Within HSE06+D3, a sheet of Y2GeCl2 (P-3m1) (1 layer) is found to have a CBM depth below vacuum of 3.91 eV. A (10-10) film of CsBr (about 13 Å thick) was studied in HSE06, where its CBM depth below vacuum equals 0.70 eV. Within LDA+U, the (010) facet of CuPbF4 (C2/m, #12) (8.6 Å film) is found to have a CBM depth below vacuum of 6.67 eV. Within rVV10, a 2D form of YClBr2 (C2/m, #12) (2 layers) is found to have a CBM depth below vacuum of 3.72 eV.